{"compound": "Hg2TiTe4", "space_group": "#82", "method": "HSE06", "calculated Eg (direct) [eV]": 1.39}